DFT results

A Zn atom (neighbours O at 1.99, 2.00 and 2.02 Å; H at 1.55 Å; nearest metal Zn at 2.93 Å; 1.55 Å from the defect) at interstitial H (charge -1; as H on metal; nearest metals Zn at 1.5 Å, Zn at 1.8 Å, Zn at 2.1 Å, Zn at 2.7 Å and Zn at 3.1 Å) in amorphous In-Zn oxide (In:Zn = 1:3) was studied in HSE06 ΔSCF on r2SCAN geometries (remark: not checked against measurements; a learned potential made the glass; usually not the lowest form at this charge; without the cell's charged background, about 0.2 eV higher per unit of positive charge), where its Zn 2p core-level shift (CLS) from the mean Zn binding energy in the pristine film equals -0.12 eV.
Within HSE06 hybrid DFT, the Ba<sub>Hf</sub>-Ti<sub>Hf</sub> associate in monoclinic HfO<sub>2</sub> (charge -1, spin 1/2, about C1 symmetry, nucleus: Ti with 6 O at 1.85 to 2.18 Å, part of the defect, 2.97 Å from the atom with the most spin) (remark: transition-metal guests' couplings missed their lab check; this charge is never the stable one) is found to have a smallest-magnitude principal value of the ⁴⁷Ti hyperfine tensor of 2.03 MHz, a principal value of A(⁴⁷Ti) with the second-largest magnitude of 2.51 MHz, a largest-magnitude principal value of the ⁴⁷Ti hyperfine tensor of 3.05 MHz and a core contribution to A<sub>iso</sub>(⁴⁷Ti) of -0.36 MHz.
Within r2SCAN meta-GGA, a Ga atom (bonded to 4 O at 1.82 to 1.88 Å) (the lower in coupling of 2 such) in amorphous In-Ga oxide (In:Ga = 1:2) (defect-free, quenched sample 5) (remark: such values missed their lab check; a learned potential made the glass) is found to have a C_Q(⁷¹Ga) of -13.6 MHz and an EFG asymmetry parameter η of 0.60.
Within rev-vdW-DF2, the band of the antisymmetric Ru-N stretch of N bonded to two C and two Ru (mixed with the skeletal bend at N bonded to two C and two Ru; one mode per cell) at the reacting site after the step NMe2* → MeN=CH2* + H* (earlier: NMe2 is adsorbed alone) on bare Ru(0001) (1.0 nm² cell) (remark: not checked against measurements; the product may have lower forms) is found to have an IR intensity per cell with the field normal to the surface of 0.0 km/mol.
An O atom (of a hydroxyl; neighbours In at 2.09 Å (which has 6 O), In at 2.19 Å (5 O); H at 0.976 Å; 0.98 Å from the defect) at interstitial H (charge +1; as a hydroxyl; nearest metals Zn at 2.5 Å, In at 2.6 Å, In at 2.6 Å, In at 3.3 Å and Zn at 3.4 Å) in amorphous 4:1:1 indium-gallium-zinc oxide (broadening = 1 eV, energy calibrated to expt. ZnO peak) was studied in LAK with a full core hole on r2SCAN geometries (remark: such values missed their lab check; a learned potential made the glass), where its O K-edge absorption onset at a cross section of 0.25 Mb equals 533.27 eV, its centroid energy of the O K-edge absorption spectrum between 528 and 548 eV equals 539.21 eV, its X-ray absorption peak energy E<sub>p</sub> (O K edge, 1st of 2 peaks) equals 535.8 eV and its O K-edge XAS peak position (peak 2 of 2) equals 538.8 eV.
the reaction Ni(acac)2(g) + 2 SiH4(g) → NiSi2(s) + 2 CH2CCHCCH(g) + 3 H2(g) + 4 H2O(g) (acac: acetylacetonate) was studied in r2SCAN+rVV10//rev-vdW-DF2 (remark: this method missed its lab check, putting depositions too far uphill), where its electronic energy change of the reaction, ΔE equals 6.83 eV, its ΔG<sub>rxn</sub> (200 °C, each gas at 1 bar) equals 2.01 eV, its ΔG<sub>rxn</sub> (300 °C, each gas at 1 bar) equals 1.08 eV and its ΔG<sub>rxn</sub> (400 °C, each gas at 1 bar) equals 0.15 eV.
Within r2SCAN meta-GGA, an O atom (bonded to 1 In and 2 Zn; 2.55 Å from the defect) at interstitial H (charge -1; as a hydroxyl; nearest metals Ga at 2.5 Å, In at 2.6 Å, Zn at 2.6 Å, Zn at 3.0 Å and In at 3.1 Å) in amorphous 3:2:1 indium-gallium-zinc oxide (remark: not checked against measurements; a learned potential made the glass; it may ionize in a larger cell; metals trap two of the electrons, and in HSE06 such forms are almost never as stable as charge +1; includes a lasting rearrangement of the glass; without the cell's charged background, about 0.2 eV higher per unit of positive charge; with the core hole its sign may differ) is found to have an O 1s binding energy shift in the initial-state approximation, relative to the O mean in the pristine film of -0.14 eV and an initial-state oxygen 1s core-electron binding energy minus that of the same atom without the defect of 0.15 eV.
the reaction NHNH* → 2 NH* on Ir(100) was studied in r2SCAN+rVV10//rev-vdW-DF2 (remark: not checked against measurements), where its reaction energy at infinite separation of the adsorbed species equals -0.63 eV.
An O atom (bonded to 4 Zn; 2.99 Å from the defect) at an O vacancy (charge 0; the missing O was bonded to 1 In and 3 Zn; nearest metals Zn at 1.5 Å, Zn at 2.0 Å, Zn at 2.4 Å, In at 2.5 Å and Zn at 3.1 Å) in amorphous In-Zn oxide (In:Zn = 1:5) was studied in r2SCAN meta-GGA (remark: such values missed their lab check; a learned potential made the glass), where its ¹⁷O quadrupole coupling constant (C_Q) equals 1.35 MHz and its EFG asymmetry parameter η equals 0.82.
Within DFT (PBEsol), Zn-doped rutile TiO<sub>2</sub> (1 Zn on Ti sites and 1 on interstitial sites per 16 f.u.) (most stable configuration found, cell and ions fully relaxed, Cm symmetry) (remark: not checked against measurements; the rutile cell can't hold a distortion that may lower it) is found to have a lowest optical phonon frequency ω(Γ) for the 49-atom cell with no LO-TO correction of 64 cm-1 and a frequency of the highest zone-center optical mode (49 atoms per cell, no LO/TO splitting) of 808 cm-1.
Within rev-vdW-DF2, Nb in place of one Al atom 2.3 Å below the Al-terminated θ-CuAl2(001) surface (remark: this method missed its lab check on pure metals) is found to have an E<sub>f</sub>(Nb_Al) with respect to solid Nb and Al of 0.47 eV and a solute segregation energy (zero at the corresponding site 4.7 Å deep, negative where this site is more stable) of 0.22 eV.
Within optB88-vdW//rev-vdW-DF2, Zn(C<sub>2</sub>H<sub>5</sub>)<sub>2</sub>(ad) on a Mo(110) slab preloaded with 2.3 acac ligands per nm² (1.75 nm² cell, acac: acetylacetonate) (remark: the same calculation in rev-vdW-DF2 missed its lab check on clean surfaces; it may split as it lands; the layer has a lower arrangement that the search missed) is found to have an adsorption energy, with more negative values meaning stronger binding of -1.21 eV.
Within r2SCAN meta-GGA, a Zn atom (bonded to 4 O; 3.68 Å from the defect) at an O vacancy holding two H (charge 0; as two H on metals; the missing O was bonded to 1 In and 3 Zn; nearest metals Zn at 1.8 Å, In at 1.8 Å, Zn at 2.2 Å, Zn at 2.7 Å and In at 3.2 Å) in amorphous InZnO_x (In/Zn = 1/2) (remark: not checked against measurements; a learned potential made the glass; with the core hole its sign may differ) is found to have a Zn 1s binding energy shift in the initial-state approximation, relative to the Zn mean in the pristine film of 0.14 eV and an initial-state zinc 1s core-electron binding energy minus that of the same atom without the defect of 0.15 eV.
Within r2SCAN+rVV10, α-cristobalite SiO<sub>2</sub>(101) with 4.9 single silanols per nm², in which 1.2 OH per nm² have been replaced by Cl (1.63 nm^2 surface supercell) is found to have a shift of the vacuum level from the unmodified surface, relative to the potential deep in the slab of 0.17 eV.
gaseous P(SiMe3)Cl2⁺ (doublet, cation of: dichloro(trimethylsilyl)phosphine) was studied in ωB97X-D3(BJ), where its energy of zero-point vibrations equals 3.164 eV.
Within r2SCAN+rVV10 on rescaled rev-vdW-DF2 geometries, P ingress at the Si-terminated (112) face of WSi<sub>2</sub> (tetragonal) (1.2 P/nm², most stable surface site → most stable subsurface site within the top 2.15 Å) (remark: not checked against measurements; the saddle leads to a state with a displaced host atom) is found to have an overall activation barrier E<sub>a</sub> (not ZPE-corrected) of 5.17 eV.
A C atom (in C4F5; bonded to F and 2 C, and to O of the surface) of reacted hexafluorobutadiene (split into F (on Ga) and C4F5 (on Ga and O)) on bare β-Ga2O3(010) (coverage 0.73 per nm²) was studied in r2SCAN on r2SCAN+rVV10 geometries (remark: the surface is metastable, as it has a lower form; other products may be lower), where its initial-state Bader charge of C (no core hole) equals 1.24 e, its Bader charge on C in the core-hole state, including the charge of the hole equals 0.23 e and its Bader electrons gained by the adsorbate upon core-hole creation (overestimates the charge transfer) equals 0.89.
P on Mg's site in MgZn7Se8 (space group F-43m) (an ordered alloy) was studied in DD-RSH-CAM (remark: a charge may not be stable), where its triple donor level (2+/3+) above E<sub>v</sub> equals 0.84 eV, its triple donor level (2+/3+) below E<sub>c</sub> equals 2.36 eV, its double donor level (+/2+) above E<sub>v</sub> equals 0.91 eV and its double donor level (+/2+) below E<sub>c</sub> equals 2.29 eV.
The Ga<sub>Sn</sub>-Zn<sub>Sn</sub> associate in rutile SnO<sub>2</sub> (q = -2, S = 1/2, approximate Cs symmetry) was studied in PBEsol on HSE06 geometries, where its total net spin on gallium atoms equals -0.01 electrons, its total net spin on oxygen atoms equals 1.03 electrons, its total net spin on tin atoms equals -0.02 electrons and its total net spin on zinc atoms equals 0.00 electrons.
The point defect Re<sub>Ta</sub> in ferroelectric LiTaO<sub>3</sub> was studied in HSE06 hybrid DFT, where its nearest-neighbour Re–O distance, charge state -1 equals 1.99 Å, its Re displacement from the ideal lattice site, charge state -1 equals 0.09 Å, its nearest-neighbour Re–O distance, charge state -2 equals 2.01 Å and its Re displacement from the ideal lattice site, charge state -2 equals 0.11 Å.
Within PBEsol on HSE06 geometries, Ag on Zn's site next to Mg on Zn's site in wurtzite ZnO (space group P63mc) (charge 0, spin 1/2, about C1 symmetry, nucleus: Ag with 4 O at 2.08 to 2.29 Å, part of the defect and with the most spin) (remark: transition-metal guests' couplings missed their lab check; the orbital term is left out, and may be large) is found to have an isotropic component of the silver-107 hyperfine tensor of 6.07 MHz and an anisotropic ¹⁰⁷Ag hyperfine constant b (A<sub>∥</sub> = a + 2b) of -18.2 MHz.
Al<sub>3</sub>Sc (space group Pm-3m) (L1₂ structure, shear on (001) along [110], all other stresses relaxed) was studied in DFT (PBEsol) (remark: past the first instability in r2SCAN), where its Cauchy shear stress at 24.5% shear strain equals 11.8 GPa, its Cauchy shear stress at 28% shear strain equals 12.1 GPa, its Cauchy shear stress at 31.5% shear strain equals 11.9 GPa and its Cauchy shear stress at 35% shear strain equals 11.0 GPa.
Within HSE06 hybrid DFT, the point defect Nb<sub>Sb</sub> in rhombohedral Sb<sub>2</sub>Te<sub>3</sub> (chemical potentials referenced to the elemental phases) (remark: an unsure finite-size correction; a hybrid suits this metal reservoir poorly; not checked against measurements) is found to have a defect formation enthalpy with the Fermi energy at midgap of -0.47 eV, a thermodynamically stable charge state at E<sub>F</sub> = E<sub>VBM</sub> + E<sub>g</sub>/2 of 0.00 e, a formation energy E<sub>f</sub> of the defect with charge +2 for a Fermi level at the top of the valence band of -0.62 eV, a formation energy E<sub>f</sub> of the defect with charge +1 for a Fermi level at the top of the valence band of -0.58 eV and a formation energy E<sub>f</sub> of the defect with charge 0 for a Fermi level at the top of the valence band of -0.47 eV.
Within rev-vdW-DF2, Rh substituting for one W atom at a depth of 1.5 Å in W(100) (remark: this method missed its lab check on pure metals) is found to have an E<sub>f</sub>(Rh_W) with respect to solid Rh and W of 0.84 eV and a solute segregation energy (zero at the corresponding site 4.6 Å deep, negative where this site is more stable) of 0.16 eV.
Rh(acac)(CO)2 adsorbed on Rh(211) precovered with 1.7 acac per nm² (1.78 nm² cell, acac: acetylacetonate) was studied in optB88-vdW//rev-vdW-DF2 (remark: the same calculation in rev-vdW-DF2 missed its lab check on clean surfaces; an adsorbed state may be short-lived; it binds differently on the clean surface), where its coverage-induced change in adsorption energy from the clean surface (positive if weaker) equals 0.77 eV.
Within DFT (PBEsol), anatase TiO2 with 4 Mg for Ti and 8 Sb for Ti in 12 formula units (lowest arrangement found, stress-free, space group Cm, the ideal anatase cell's axes a ≤ b) (remark: not checked against measurements) is found to have an a-axis length of 3.941 Å, a length of lattice vector b of 3.943 Å, a lattice parameter c of 9.881 Å, a formula unit volume V<sub>fu</sub> of 38.38 Å^3 and a largest departure of a unit-cell angle from 90° of 0.3 °.
Within r2SCAN meta-GGA, Mn substituting for Ni at the Σ5 (210)[001] symmetric tilt grain boundary in CsCl-type NiAl (1.36 solute atoms per nm²) (remark: not checked against measurements) is found to have a minimum E<sub>seg</sub> with respect to an equivalent bulk NiAl site (negative if bound) of -0.54 eV.
amorphous Ti54Al36O10 (melt-quenched) was studied in DFT (PBEsol) (remark: a learned potential made the glass), where its density equals 4.00 g/cm3.
Within r2SCAN ΔSCF on r2SCAN+rVV10 geometries, an N atom (bonded to 2 C and Sn, and to Ge of the surface; one of 2 alike) of intact adsorbed Sn(NMe2)4 on bare Ge(100), with buckled dimers (p(2×2)) (coverage 0.78 per nm²) (remark: not checked against measurements; at best metastable, as a reacted form is lower; less sure, as electrons probably drifted into a level that the hole pulls down) is found to have a ΔE<sub>B</sub>(N 1s) vs. gas-phase Sn[N(CH3)2]4 (N bonded to 2 C and Sn) of 0.57 eV and a relaxation contribution to the N 1s BE shift relative to N bonded to 2 C and Sn in the free Sn(NMe2)4 molecule of -2.50 eV.
The point defect Zr<sub>Ca</sub> in fluorite CaF<sub>2</sub> was studied in r2SCAN with HSE06 band edges (remark: a further charge may be stable), where its lower limit of the stable charge states equals -2 e.
H<sub>3</sub>PO<sub>4</sub>-mediated Si–O cleavage of SiF<sub>3</sub>-OGe(OH)<sub>3</sub> in water (cluster model for the oxide of SiGe) (3 added explicit waters, c(etchant) = 1 mol/L, along the associative path) was studied in ωB97M-V/SMD//B3LYP-D4 (remark: this method missed its lab check), where its free energy of the Si–O bond-forming transition state TS1 relative to the isolated reactants at 25 °C equals 13.5 kJ/mol and its ΔG for forming the first intermediate, an adduct, from the separate reactants at 25 °C equals -2.9 kJ/mol.
A Ga atom (bonded to 4 O at 1.80 to 1.90 Å) in amorphous In-Ga oxide (In:Ga = 1:5) (defect-free, quenched sample 6) was studied in r2SCAN meta-GGA (remark: such values missed their lab check; a learned potential made the glass; the sign means little, as η is near 1), where its C_Q(⁷¹Ga) equals -19.1 MHz and its EFG asymmetry parameter η equals 0.92.